Simulation summary

Ca6HfS8 (space group Fm-3m, #225) by r2SCAN meta-GGA → elastic stiffness C11 118 GPa, elastic stiffness C12 23.5 GPa, elastic stiffness C44 32.5 GPa
Mg5Al(OH)13·4H2O (space group P1, #1) by r2SCAN+rVV10 → shortest O–H bond length 0.96 Å, shortest Al–O bond length 1.86 Å, shortest Mg–O bond length 2.00 Å
MgSeO4 (space group Pnma, #62) by r2SCAN meta-GGA → elastic stiffness C44 41.0 GPa, elastic stiffness C55 40.8 GPa, elastic stiffness C66 51.9 GPa
(NH4)2MnF6 (space group P63mc) by r2SCAN+U+rVV10 → Bader partial charge averaged over N sites -1.13 e, Bader partial charge averaged over H sites 0.51 e, Bader partial charge averaged over Mn sites 2.26 e, Bader partial charge averaged over F sites -0.68 e
PbBPO5 (space group P3121) by r2SCAN meta-GGA → conduction-band density-of-states effective mass 1.8 m₀, N_C (300 K) 5.8e+19 per cm³, energy of the next conduction band above the lowest one 0.33 eV, hole eff. mass 2.2 m₀, density of states effective mass of holes 7.8 m₀, valence band effective density of states N_v at 300 K 5.5e+20 per cm³
La6RhPt5 (space group C2/m, #12) by r2SCAN meta-GGA → Pt 5d orbital occupancy per atom 9.0, mean energy of the filled platinum 5d states measured from the Fermi level -3.35 eV
C14H15N3OS2 (space group P-1, #2) by r2SCAN+rVV10 → mean C Bader volume 9.0 Å³, mean H Bader volume 6.3 Å³, mean O Bader volume 17.7 Å³, mean N Bader volume 12.6 Å³, mean S Bader volume 28.7 Å³
La6CSe3S2 (space group C2/m, #12) by r2SCAN+rVV10 → volume per atom 26 Å^3/atom